{"formula": "Ge-H oxidation of GeH(GeH₃)F-H (Ge cluster model) by H₂O₂(aq)", "case": "3 further explicit waters, etchant at 1 mol/L, multistep oxidation", "xc": "B3LYP-D4/C-PCM", "remark": "this method missed its lab check; ωB97M-V's barriers for Ge and SiGe are far above those from measured etch rates", "Gibbs free energy at 25 °C of the upper point relative to the lower point (points taken from the ωB97M-V barrier) [kJ/mol]": 131.2}
{"formula": "the aqueous cleavage of the Si-N bond of Si(NH2)3-NHSiH3 (a cluster model of silicon nitride) by water (helped by F⁻)", "case": "3 further explicit waters, etchant at 1 mol/L, associative path", "xc": "B3LYP-D4/C-PCM", "remark": "this method missed its lab check; ωB97M-V's Si-N barriers are far below those from measured etch rates", "Gibbs free energy at 25 °C of the upper point relative to the lower point (points taken from the ωB97M-V barrier) [kJ/mol]": 92.7}